Relaxed structures from a DFT study of interstitial Be at the Ga core of the 90° Shockley partial in GaSb (F-43m)

They can include metastable forms and reference structures, such as a clean host or a free molecule. Learned potentials proposed many of the starting structures, and made any amorphous part.

The defect in the dipole's cell (BeGa288Sb288, charge +1, net moment 1 μB), relaxed in r2SCAN:
577
Lattice="21.2393 -21.3152 0.0118 23.7565 21.3152 -0.032 0 0 17.3492" pbc="T T T"
Ga 24.592 -17.308 0.005
Sb 24.485 -14.653 0.005
Sb 16.971 -14.638 0.008
Ga 19.481 -13.75 0.011
Ga 26.95 -13.722 0.001
Sb 11.879 -11.098 0.018
Sb 19.443 -11.089 0.008
Sb 26.918 -11.08 0.001
Ga 21.952 -10.206 0.006
Sb 29.424 -7.559 0.001
Sb 21.985 -7.547 0.008
Ga 16.983 -6.651 -0.001
Ga 24.492 -6.656 0.005
Ga 31.917 -6.702 0.02
Ga 9.297 -6.62 0.009
Sb 31.966 -4.052 0.018
Sb 9.203 -3.952 0.004
Sb 17.106 -3.989 -0.004
Sb 24.612 -3.996 0.004
Ga 4.155 -3.094 0.008
Ga 19.658 -3.11 0.001
Ga 27.123 -3.098 -0.003
Sb 20.016 -0.463 0.004
Sb 3.827 -0.436 0.045
Ga 1.265 0.453 0.004
Sb 22.857 3.106 0.003
Sb 38.347 3.063 0.003
Sb 15.519 3.237 0.017
Ga 25.381 4.015 -0.001
Ga 40.843 4.018 -0.014
Ga 17.998 4.062 0.008
Sb 33.095 6.605 0.022
Sb 18.067 6.692 0.012
Sb 25.499 6.671 -0.001
Ga 35.625 7.522 -0.008
Ga 13.126 7.564 -0.012
Ga 20.552 7.57 0.001
Ga 28.021 7.551 0.001
Sb 13.123 10.188 -0.01
Sb 20.576 10.215 0.003
Sb 28.061 10.215 -0.004
Ga 15.608 11.049 0.03
Ga 23.063 11.114 -0.008
Ga 30.578 11.099 0.008
Sb 23.026 13.769 -0.013
Sb 30.552 13.77 -0.01
Ga 18.054 14.574 -0.015
Ga 25.519 14.664 -0.017
Sb 25.416 17.321 -0.027
Ga 20.402 18.183 -0.02
Ga 8.57 0.449 0.059
Ga 33.071 3.911 0.068
Sb 15.583 13.683 0.07
Ga 34.465 -3.262 0.19
Ga 14.949 0.68 0.346
Sb 34.983 -0.682 0.694
Ga 12.666 0.669 1.352
Sb 37.622 -0.658 1.915
Sb 13.233 -3.869 2.01
Sb 11.874 3.154 2.039
Ga 13.172 -6.558 2.095
Ga 15.86 -3.049 2.143
Sb 31.103 -0.499 2.123
Sb 23.736 -0.445 2.15
Ga 26.285 0.463 2.093
Ga 42.526 0.472 2.124
Ga 7.018 4.061 2.129
Ga 14.281 4.152 2.146
Ga 9.409 7.592 2.108
Sb 21.656 17.291 2.145
Ga 24.125 18.199 2.139
Sb 23.796 20.858 2.131
Sb 18.386 -18.194 2.172
Ga 20.875 -17.294 2.175
Sb 20.75 -14.642 2.173
Sb 28.182 -14.618 2.158
Ga 15.654 -13.797 2.177
Ga 23.242 -13.755 2.171
Sb 15.649 -11.108 2.17
Sb 23.199 -11.1 2.171
Sb 30.623 -11.097 2.151
Ga 33.122 -10.285 2.166
Ga 10.619 -10.162 2.189
Ga 18.174 -10.211 2.178
Ga 25.688 -10.206 2.173
Sb 33.112 -7.661 2.17
Sb 25.715 -7.554 2.172
Sb 10.631 -7.463 2.173
Sb 18.212 -7.539 2.184
Ga 20.74 -6.66 2.177
Ga 28.208 -6.674 2.169
Sb 5.453 -3.969 2.188
Sb 20.868 -3.997 2.183
Sb 28.302 -4.018 2.167
Ga 38.003 -3.273 2.166
Ga 30.797 -3.157 2.19
Ga 23.395 -3.094 2.169
Ga 7.958 -3.023 2.221
Sb 16.419 -0.434 2.237
Ga 18.91 0.449 2.202
Ga 5.072 0.459 2.234
Sb 4.586 3.102 2.166
Sb 19.148 3.103 2.178
Sb 26.635 3.109 2.155
Ga 36.931 3.859 2.164
Ga 21.645 4.004 2.173
Ga 29.206 3.97 2.161
Sb 29.293 6.645 2.162
Sb 36.882 6.569 2.154
Sb 21.762 6.659 2.17
Sb 14.351 6.76 2.177
Ga 31.838 7.506 2.203
Ga 16.846 7.565 2.18
Ga 24.261 7.565 2.168
Sb 16.855 10.195 2.192
Sb 24.302 10.224 2.165
Sb 31.865 10.202 2.175
Ga 19.331 11.09 2.172
Ga 26.807 11.118 2.163
Sb 19.292 13.736 2.169
Sb 26.785 13.78 2.157
Ga 21.766 14.639 2.157
Ga 29.293 14.682 2.162
Ga 35.587 -6.816 2.279
Sb 34.285 3.01 2.291
Sb 35.56 -4.186 2.377
Sb 7.659 -0.361 2.397
Ga 33.549 0.444 2.611
Sb 12.671 -0.387 3.879
Ga 12.072 -2.982 4.227
Sb 41.231 -0.465 4.228
Ga 29.873 0.449 4.243
Ga 38.655 0.451 4.194
Ga 10.661 4.11 4.235
Sb 22.12 -18.204 4.345
Ga 24.593 -17.302 4.345
Sb 16.968 -14.653 4.338
Sb 24.475 -14.654 4.342
Ga 19.479 -13.762 4.339
Ga 26.951 -13.765 4.34
Sb 19.445 -11.101 4.34
Sb 26.903 -11.121 4.34
Ga 29.386 -10.258 4.329
Ga 14.391 -10.162 4.328
Ga 21.953 -10.215 4.338
Sb 21.988 -7.557 4.339
Sb 29.38 -7.625 4.336
Sb 14.41 -7.468 4.303
Ga 31.879 -6.852 4.338
Ga 24.491 -6.659 4.338
Ga 16.958 -6.616 4.35
Sb 31.88 -4.235 4.334
Sb 24.61 -4.002 4.333
Ga 4.11 -3.119 4.343
Ga 19.626 -3.089 4.349
Ga 27.113 -3.105 4.33
Sb 3.749 -0.46 4.334
Sb 27.385 -0.451 4.305
Ga 1.242 0.46 4.317
Sb 15.435 3.101 4.285
Sb 22.865 3.107 4.339
Sb 38.317 3.095 4.315
Sb 8.197 3.228 4.328
Ga 17.922 3.987 4.338
Ga 25.393 4.01 4.327
Ga 40.84 4.003 4.301
Sb 18.034 6.639 4.345
Sb 10.651 6.736 4.26
Sb 25.513 6.673 4.329
Ga 20.523 7.534 4.336
Ga 35.626 7.508 4.333
Ga 13.122 7.602 4.341
Ga 28.037 7.564 4.326
Sb 13.116 10.223 4.346
Sb 20.558 10.185 4.335
Sb 28.085 10.236 4.325
Ga 23.044 11.094 4.333
Ga 30.608 11.144 4.334
Sb 23.009 13.749 4.328
Sb 30.617 13.832 4.323
Ga 18.053 14.596 4.347
Ga 25.498 14.641 4.322
Sb 25.382 17.296 4.312
Ga 20.41 18.2 4.308
Sb 11.878 -11.106 4.351
Ga 9.384 -6.502 4.351
Sb 39.217 -4.073 4.359
Sb 17.052 -3.945 4.358
Sb 9.408 -3.79 4.35
Sb 20.008 -0.444 4.413
Ga 15.155 0.433 4.377
Ga 22.553 0.456 4.357
Sb 30.433 3.065 4.358
Sb 33.089 6.595 4.404
Ga 15.618 11.032 4.369
Sb 15.603 13.658 4.409
Ga 34.289 -3.291 4.543
Ga 33.055 3.898 4.466
Ga 8.776 0.661 4.677
Sb 33.802 -0.697 5.066
Ga 11.059 0.651 5.684
Sb 31.152 -0.67 6.263
Sb 37.668 -0.506 6.428
Ga 42.48 0.455 6.408
Sb 11.81 3.131 6.383
Sb 23.783 20.864 6.444
Sb 18.354 -18.205 6.508
Ga 20.85 -17.306 6.511
Sb 20.734 -14.651 6.513
Sb 28.18 -14.616 6.525
Ga 23.228 -13.764 6.511
Ga 15.703 -13.746 6.507
Sb 15.674 -11.075 6.491
Sb 23.186 -11.109 6.511
Sb 30.63 -11.115 6.496
Ga 33.114 -10.257 6.527
Ga 10.62 -10.169 6.52
Ga 18.195 -10.199 6.506
Ga 25.676 -10.22 6.506
Sb 25.696 -7.571 6.509
Sb 33.107 -7.63 6.535
Sb 10.63 -7.471 6.518
Sb 18.23 -7.536 6.502
Ga 20.754 -6.66 6.506
Ga 28.188 -6.71 6.503
Ga 13.166 -6.557 6.492
Sb 28.253 -4.067 6.505
Sb 5.422 -4.007 6.502
Sb 20.881 -4.002 6.503
Sb 13.214 -3.863 6.484
Ga 30.743 -3.271 6.481
Ga 37.962 -3.171 6.507
Ga 7.915 -3.055 6.495
Ga 23.408 -3.1 6.504
Sb 23.757 -0.452 6.517
Ga 4.842 0.454 6.538
Ga 26.263 0.48 6.496
Sb 4.58 3.114 6.504
Sb 19.118 3.092 6.513
Sb 26.616 3.123 6.505
Ga 14.288 4.009 6.46
Ga 21.633 3.992 6.505
Ga 29.167 4.008 6.497
Ga 37.038 3.988 6.523
Ga 7.024 4.066 6.519
Sb 14.326 6.655 6.488
Sb 21.753 6.65 6.505
Sb 29.278 6.671 6.505
Sb 36.949 6.656 6.498
Ga 16.814 7.526 6.513
Ga 24.258 7.549 6.499
Ga 31.816 7.545 6.54
Ga 9.423 7.561 6.454
Sb 16.84 10.165 6.536
Sb 24.297 10.207 6.499
Sb 31.857 10.227 6.512
Ga 19.323 11.057 6.504
Ga 26.803 11.096 6.495
Sb 19.296 13.702 6.5
Sb 26.771 13.757 6.489
Ga 21.759 14.641 6.494
Ga 29.276 14.65 6.485
Sb 21.652 17.298 6.484
Ga 24.122 18.204 6.48
Ga 35.594 -6.806 6.583
Sb 35.567 -4.175 6.649
Ga 15.814 -3.032 6.551
Sb 7.323 -0.441 6.596
Ga 18.71 0.449 6.57
Sb 34.518 3.061 6.634
Sb 16.116 -0.375 6.693
Ga 35.241 0.489 6.942
Sb 11.043 -0.416 8.207
Ga 30.138 0.451 8.545
Sb 14.445 -7.522 8.635
Ga 11.706 -3.012 8.556
Sb 27.553 -0.456 8.597
Sb 41.384 -0.469 8.62
Ga 38.901 0.434 8.55
Sb 30.471 3.093 8.636
Ga 10.637 4.056 8.559
Sb 10.643 6.689 8.625
Sb 22.109 -18.205 8.681
Ga 24.582 -17.301 8.679
Sb 16.971 -14.639 8.682
Sb 24.478 -14.647 8.679
Ga 19.48 -13.75 8.685
Ga 26.947 -13.723 8.681
Sb 11.88 -11.099 8.69
Sb 19.442 -11.088 8.682
Sb 26.917 -11.08 8.677
Ga 14.404 -10.2 8.665
Ga 21.951 -10.206 8.681
Ga 29.406 -10.207 8.656
Sb 29.425 -7.563 8.672
Sb 21.984 -7.546 8.682
Ga 16.983 -6.653 8.675
Ga 24.491 -6.656 8.679
Ga 31.917 -6.703 8.694
Ga 9.299 -6.621 8.687
Sb 31.966 -4.053 8.692
Sb 39.206 -4.105 8.653
Sb 9.204 -3.951 8.687
Sb 17.108 -3.99 8.671
Sb 24.611 -3.995 8.679
Ga 4.139 -3.106 8.682
Ga 19.66 -3.111 8.677
Ga 27.122 -3.097 8.671
Sb 3.734 -0.455 8.735
Sb 20.02 -0.464 8.676
Ga 1.2 0.451 8.687
Ga 22.533 0.459 8.661
Sb 8.225 3.093 8.671
Sb 22.854 3.105 8.675
Sb 38.347 3.061 8.677
Sb 15.496 3.237 8.68
Ga 33.072 3.91 8.742
Ga 25.379 4.015 8.673
Ga 40.842 4.017 8.661
Ga 17.994 4.059 8.686
Sb 33.095 6.604 8.696
Sb 18.059 6.689 8.685
Sb 25.498 6.671 8.674
Ga 13.122 7.547 8.652
Ga 35.626 7.52 8.665
Ga 20.548 7.565 8.677
Ga 28.021 7.55 8.676
Sb 13.12 10.174 8.664
Sb 20.57 10.21 8.678
Sb 28.06 10.214 8.671
Ga 15.604 11.041 8.703
Ga 23.057 11.108 8.667
Ga 30.578 11.098 8.684
Sb 15.58 13.677 8.744
Sb 23.018 13.762 8.663
Sb 30.551 13.769 8.665
Ga 18.051 14.57 8.66
Ga 25.51 14.654 8.659
Sb 25.401 17.311 8.65
Ga 20.4 18.181 8.655
Ga 8.548 0.412 8.763
Ga 34.467 -3.262 8.864
Ga 15.074 0.659 8.959
Sb 34.986 -0.682 9.368
Ga 12.764 0.61 9.954
Sb 37.624 -0.659 10.59
Sb 13.227 -3.875 10.675
Sb 11.836 3.153 10.742
Sb 18.383 -18.193 10.849
Sb 20.748 -14.64 10.849
Sb 28.178 -14.628 10.834
Ga 23.239 -13.754 10.847
Sb 15.65 -11.109 10.844
Sb 23.198 -11.099 10.845
Sb 30.621 -11.097 10.82
Ga 33.121 -10.289 10.838
Ga 25.687 -10.203 10.847
Sb 33.112 -7.664 10.843
Sb 25.714 -7.552 10.846
Sb 10.633 -7.473 10.845
Ga 28.207 -6.673 10.839
Ga 13.173 -6.567 10.765
Sb 28.303 -4.017 10.839
Ga 38.003 -3.274 10.841
Ga 15.857 -3.067 10.823
Ga 23.395 -3.094 10.845
Sb 31.104 -0.498 10.797
Sb 23.733 -0.444 10.828
Ga 26.283 0.462 10.77
Ga 42.51 0.471 10.809
Sb 4.576 3.114 10.837
Sb 26.636 3.108 10.829
Ga 36.932 3.859 10.839
Ga 21.649 4.006 10.847
Ga 29.207 3.969 10.835
Ga 7.022 4.051 10.829
Ga 14.31 4.124 10.848
Sb 29.293 6.644 10.836
Sb 36.882 6.568 10.828
Sb 21.762 6.66 10.845
Ga 9.399 7.593 10.772
Ga 24.262 7.566 10.842
Sb 24.302 10.224 10.84
Sb 31.865 10.2 10.85
Ga 19.325 11.083 10.847
Ga 26.808 11.119 10.837
Sb 19.287 13.73 10.844
Sb 26.785 13.782 10.831
Ga 21.761 14.635 10.834
Ga 29.292 14.688 10.835
Sb 21.65 17.287 10.822
Ga 24.118 18.196 10.818
Sb 23.774 20.855 10.827
Ga 20.871 -17.292 10.853
Ga 15.655 -13.798 10.852
Ga 10.621 -10.171 10.863
Ga 18.174 -10.212 10.854
Sb 18.213 -7.538 10.861
Ga 20.741 -6.661 10.853
Sb 5.45 -3.96 10.863
Sb 20.868 -3.997 10.86
Ga 30.797 -3.156 10.863
Ga 7.955 -3.006 10.896
Sb 16.431 -0.449 10.923
Ga 4.998 0.468 10.886
Ga 18.925 0.45 10.878
Sb 19.148 3.104 10.854
Sb 14.331 6.742 10.853
Ga 31.839 7.504 10.878
Ga 16.835 7.551 10.856
Sb 16.846 10.185 10.868
Ga 35.586 -6.818 10.953
Sb 34.286 3.01 10.965
Sb 35.56 -4.187 11.051
Sb 7.591 -0.343 11.116
Ga 33.55 0.444 11.284
Ga 10.438 0.87 11.778
Sb 12.748 -0.459 12.595
Ga 12.05 -3.055 12.906
Sb 41.226 -0.464 12.915
Ga 29.874 0.449 12.917
Ga 38.651 0.451 12.873
Sb 10.64 6.785 12.943
Sb 22.12 -18.201 13.02
Ga 24.593 -17.3 13.024
Sb 16.967 -14.652 13.015
Sb 24.475 -14.653 13.018
Ga 19.479 -13.762 13.016
Ga 26.95 -13.762 13.014
Sb 11.88 -11.109 13.026
Sb 19.446 -11.101 13.015
Sb 26.902 -11.119 13.012
Ga 29.383 -10.252 12.998
Ga 14.392 -10.165 13.003
Ga 21.953 -10.216 13.014
Sb 21.989 -7.557 13.014
Sb 29.379 -7.62 13.007
Sb 14.41 -7.47 12.977
Ga 31.879 -6.85 13.011
Ga 24.491 -6.658 13.012
Ga 16.958 -6.617 13.027
Ga 9.385 -6.519 13.022
Sb 31.881 -4.234 13.007
Sb 39.216 -4.073 13.035
Sb 24.611 -4.002 13.008
Sb 17.052 -3.943 13.041
Sb 9.393 -3.808 13.022
Ga 4.112 -3.105 13.02
Ga 19.627 -3.088 13.025
Ga 27.115 -3.106 13.004
Sb 27.386 -0.453 12.979
Sb 3.75 -0.449 13.025
Ga 1.241 0.463 13.003
Ga 22.548 0.457 13.035
Sb 15.454 3.13 12.995
Sb 22.869 3.107 13.012
Sb 30.433 3.064 13.032
Sb 38.316 3.095 12.992
Sb 8.186 3.151 13.009
Ga 17.949 4.001 13.024
Ga 25.396 4.01 13
Ga 40.839 4.004 12.978
Ga 10.602 4.175 12.975
Sb 18.037 6.649 13.024
Sb 25.514 6.674 13.004
Ga 20.529 7.54 13.013
Ga 35.627 7.505 13.008
Ga 13.126 7.607 13.024
Ga 28.038 7.564 13.001
Sb 13.117 10.227 13.02
Sb 20.561 10.189 13.01
Sb 28.086 10.238 13
Ga 15.619 11.034 13.046
Ga 23.047 11.098 13.009
Ga 30.608 11.144 13.008
Sb 23.012 13.753 13.003
Sb 30.616 13.833 12.996
Ga 18.053 14.596 13.022
Ga 25.502 14.647 12.997
Sb 25.386 17.302 12.988
Ga 20.408 18.2 12.986
Sb 19.997 -0.442 13.102
Ga 15.233 0.478 13.073
Ga 33.055 3.897 13.14
Sb 33.089 6.593 13.079
Sb 15.603 13.659 13.084
Ga 34.29 -3.29 13.217
Be 8.609 0.751 13.238
Sb 33.802 -0.696 13.74
Ga 10.967 0.637 14.445
Sb 31.153 -0.67 14.937
Sb 37.665 -0.505 15.106
Sb 7.503 -0.347 15.131
Ga 42.488 0.458 15.091
Sb 11.803 3.137 15.063
Ga 9.412 7.596 15.141
Sb 23.795 20.868 15.132
Sb 18.356 -18.204 15.184
Ga 20.853 -17.306 15.187
Sb 20.736 -14.651 15.189
Sb 28.185 -14.615 15.192
Ga 23.231 -13.766 15.189
Ga 15.702 -13.745 15.183
Sb 15.673 -11.075 15.168
Sb 23.187 -11.11 15.187
Sb 30.625 -11.089 15.171
Ga 10.621 -10.173 15.194
Ga 18.195 -10.2 15.182
Ga 25.676 -10.219 15.18
Ga 33.115 -10.25 15.202
Sb 25.696 -7.57 15.183
Sb 33.108 -7.625 15.208
Sb 10.63 -7.476 15.193
Sb 18.231 -7.537 15.178
Ga 20.755 -6.66 15.181
Ga 28.189 -6.71 15.178
Ga 13.167 -6.57 15.169
Sb 28.254 -4.067 15.18
Sb 5.447 -3.973 15.174
Sb 20.882 -4.002 15.178
Sb 13.219 -3.876 15.166
Ga 30.743 -3.271 15.156
Ga 37.962 -3.17 15.183
Ga 23.409 -3.1 15.179
Ga 7.941 -3 15.162
Ga 15.813 -3.016 15.229
Sb 23.756 -0.453 15.192
Ga 4.962 0.457 15.182
Ga 26.264 0.479 15.17
Sb 4.59 3.112 15.177
Sb 19.133 3.092 15.194
Sb 26.616 3.122 15.18
Ga 14.289 4.017 15.173
Ga 21.644 3.994 15.179
Ga 29.167 4.007 15.171
Ga 37.037 3.988 15.199
Ga 7.031 4.066 15.19
Sb 14.324 6.662 15.172
Sb 21.759 6.654 15.18
Sb 29.278 6.67 15.179
Sb 36.948 6.656 15.174
Ga 16.815 7.528 15.194
Ga 31.815 7.544 15.214
Ga 24.263 7.554 15.173
Sb 16.841 10.168 15.212
Sb 24.304 10.215 15.173
Sb 31.857 10.225 15.186
Ga 19.325 11.06 15.18
Ga 26.81 11.108 15.169
Sb 19.298 13.704 15.175
Sb 26.785 13.773 15.162
Ga 21.762 14.644 15.169
Ga 29.292 14.676 15.159
Sb 21.656 17.302 15.159
Ga 24.127 18.208 15.156
Ga 35.595 -6.802 15.257
Sb 35.566 -4.173 15.324
Ga 18.686 0.451 15.259
Sb 34.517 3.062 15.309
Sb 16.076 -0.355 15.425
Ga 35.238 0.49 15.619
Sb 11.044 -0.439 16.941
Ga 11.71 -3.035 17.239
Ga 38.901 0.436 17.226
Ga 30.139 0.451 17.219
Ga 14.404 -10.199 17.341
Ga 29.405 -10.201 17.34
Sb 14.445 -7.521 17.315
Sb 39.207 -4.102 17.327
Sb 27.554 -0.457 17.272
Sb 41.383 -0.468 17.295
Ga 22.529 0.459 17.334
Sb 8.257 3.124 17.34
Sb 30.47 3.093 17.311
Ga 10.677 4.094 17.255
Sb 10.643 6.719 17.295
Sb 22.119 -18.207 17.354
